A neutral Zn vacancy (site 2 of 2) in Zn3CdAs8 (C222) (24-atom cell, from the pure elements) was studied in r²SCAN, where its formation energy equals 2.2 eV.
MoSSe (P63mc, hexagonal) was studied in PBE+D3(BJ), where its electron effective mass equals 0.54 electron masses.
RuPt2Al3 (P2/m) was studied in r²SCAN, where its lattice constant a equals 4.113 Å, its lattice constant b equals 3.262 Å, its lattice constant c equals 6.525 Å, its density equals 11.44 g/cm³, its mean distance to the nearest neighbour equals 2.607 Å and its mean distance from Pt to its 14 nearest neighbours equals 2.804 Å.
Substitutional cadmium on the silver site (Cd_Ag) (site 3 of 3) in dyscrasite (Ag3Sb) (Pmm2, orthorhombic) (site fraction 1/24) was studied in LAK (remark: doubtful: it includes the strain energy of another functional's geometry), where its substitution energy equals -0.2 eV.